First-principles data

DD-r²SCAN gives interstitial Sn in CaF2 [Fm-3m] (in the lowest form on its migration path) (remark: depends on the cell's size; a rival form or path lies close; not checked against measurements) a lowest principal value of the elastic dipole (positive if it expands the crystal) (charge 0) of 17.1 eV, a middle principal value of the elastic dipole (positive if it expands the crystal) (charge 0) of 18.4 eV and a highest principal value of the elastic dipole (positive if it expands the crystal) (charge 0) of 21.7 eV.

r²SCAN ΔSCF predicts that the metal atom (of those within 4 Å) whose 1s level changes most at interstitial H (charge +1) in amorphous In-Zn mixed oxide with a molar In-to-Zn ratio of 5:1 (remark: not checked against measurements; a learned potential made the glass; some sites include a lasting rearrangement of the glass) has a scatter (1σ) of the core-level In 3d binding-energy shift (over 21 sites where that is In) of 0.24 eV and a scatter (1σ) of the core-level Zn 2p binding-energy shift (over 7 sites where that is Zn) of 0.37 eV.